Simulation summary

LiH2N (No. 56) | PBE+D3(BJ) | ΔE relative to I-4: 20.33 meV per atom